We ran r2SCAN on HSE06 geometries on Hf_Al–V_Al in corundum (alumina) (charge +2, spin 2, about C1 symmetry, nucleus: O with 4 Al at 1.89 to 2.04 Å, 5.11 Å from the atom with the most spin) (remark: the ground state is unsure; in a test radical the isotropic part was over 25% off the all-electron value) and found that its ¹⁷O isotropic hyperfine coupling constant is -11.4 MHz and its ¹⁷O anisotropic hfi parameter (A∥ − a)/2 is -10.0 MHz. When Ca_Hf–Hᵢ in monoclinic hafnium oxide (charge 0, spin 1/2, about C1 symmetry, nucleus: O with 2 Hf at 2.07 to 2.12 Å, 1 O at 2.31 Å and 1 Ca at 2.48 Å, with the most spin) is calculated with PBEsol on HSE06 geometries (remark: this charge is never the stable one), the ¹⁷O isotropic hyperfine coupling constant is -31.9 MHz, the ¹⁷O anisotropic hfi parameter (A∥ − a)/2 is -73.4 MHz, the e²qQ/h for ¹⁷O is -7.90 MHz and the atomic spin population (Voronoi partitioning) is 0.488 electrons. We ran PBEsol on HSE06 geometries on C_O–Ca_Zr in monoclinic zirconia (charge -1, spin 1/2, on the O site with 3 Zr at a mean 2.09 Å, about C1 symmetry, nucleus: O with 3 Zr at 2.06 to 2.10 Å, 2.77 Å from the atom with the most spin) and found that its ¹⁷O isotropic hyperfine coupling constant is -10.9 MHz, its ¹⁷O anisotropic hfi parameter (A∥ − a)/2 is -4.77 MHz, its e²qQ/h for ¹⁷O is -0.64 MHz and its atomic spin population (Voronoi partitioning) is 0.033 electrons.